First-principles data

1. palladium in Fm-3m, Cl_{i} center, most stable site, Cl next to 6 Pd, Cl taken from Cl2 gas: r²SCAN (remark: not checked against measurements; run without spin, though r2SCAN would give the crystal moments) solution energy (without zero-point energy) 3.09 eV, solution energy (with zero-point energy) 3.14 eV
2. Ruddlesden-Popper Sr2TiO4 supercell (4 f.u.) in which Ca replaces 1 of the Sr atoms, stress-free, space group Cm: r2SCAN+rVV10 (remark: not checked against measurements) effective coordination number of Ca 7.6, largest displacement of Ca from its ideal site 0.15 Å, mean bond length of Ti 1.949 Å, shortest bond of Ti 1.906 Å, effective coordination number of Ti 6, largest displacement of Ti from its ideal site 0.05 Å
3. SH⁻ formation from AsH2(SH) by gas-phase DEA with loss of neutral AsH2: PBE0-D3(BJ)//ωB97X-D3(BJ) (remark: not checked against measurements) thermochemical threshold energy at 0 K 0.39 eV
4. bare m-HfO2(-111) surface, C atom (bonded to 3 H and N; one of 5 alike) of intact adsorbed HfCp(NMe2)3, coverage 0.76 per nm²: r2SCAN ΔSCF on r2SCAN+rVV10 geometries (remark: its lab check passed, but had no case like this) core-level C 1s binding energy (from the vacuum level of the adsorbate-free surface, calibrated to one measured line) 290.22 eV
5. diniobium nitride in P-31m, migration of the Co interstitial: RPBE on r2SCAN geometries (remark: not checked against measurements; a lower path may be missing) migration barrier (within the (001) plane) 1.30 eV, upper bound on the migration barrier (in all three dimensions) 2.04 eV, solution energy at the highest saddle (against bulk Co) 4.69 eV
6. aluminum nitride, C_{i} center, charge +1, spin 1/2, about Cs symmetry, nucleus: N with 4 Al at 1.85 to 1.91 Å, 3.68 Å from the atom with the most spin, mean of 2 alike: HSE06 net p spin on the atom (in its PAW sphere) 0.009 electrons
7. clean W(110), reaction Si(nBu)(OH)3 → C4H11O3Si* + H* (by O-H scission; Si(nBu)(OH)3 = butyltrihydroxysilane), 1.13 nm² cell, gas at 10 Pa: transition-state theory on rev-vdW-DF2//r2SCAN+rVV10 (remark: this method missed its lab check on sticking probabilities; with estimated vibrations) log10 of the reverse rate constant in s⁻¹ (250 °C) -4.0, log10 of the reaction probability per collision (250 °C) 0.0
8. organosilicate glass (SiCOH) with two methyl groups to three Si (modelled as Si27C18O45H54), reaction Si-O + HCl → Si-Cl + H-O of one molecule with one Si-O bond, at one 1.62 Å bond picked as typical, with the attacked Si bonded to 4 O, and the leaving O to 2 Si at an angle of 145° to the bond: PBE0-D3(BJ) on r2SCAN+rVV10 geometries (remark: not checked against measurements; the glass is a bond-switching model) energy of the molecule beside the bond before it reacts (relative to the free gas and the empty glass) -0.37 eV